When HgReCl6 [C2] is calculated with r2SCAN+rVV10, the incompressibility is 16 GPa. When FeCr3O6 [R3] is calculated with r2SCAN+U, the incompressibility is 230 GPa. When Mo2O2BrCl5 [P21] is calculated with r2SCAN+U+rVV10, the incompressibility is 16 GPa. When MgGeN2 [R-3m] is calculated with r2SCAN meta-GGA, the incompressibility is 209 GPa.